Calculated properties

According to LAK on r2SCAN geometries, a Ga atom (bonded to 4 O at 1.78 to 1.89 Å) in low-density amorphous InGaZnO4 (4.75 g/cm³) (non-defective cell, melt-quench realization 6) (remark: such values missed their lab check; a learned potential made the glass) has a NQCC C_Q for Ga-71 of -18.6 MHz.